HSE06 hybrid DFT gives Li2CrF4 (C2/m) a formation enthalpy of -2.85 eV atom⁻¹.
DFT (PBEsol) predicts that PtSn2 (I4/mcm, No. 140) has a formation enthalpy of -0.37 eV atom⁻¹.